compound  symmetry  case  method  remark  energy of formation [eV]
TaMo2Se2Te4  P3m1  neutral molybdenum antisite on the tantalum site (Mo_Ta), 36-atom cell, from the pure elements  SCAN+rVV10  doubtful: it includes the strain energy of another functional's geometry  0.57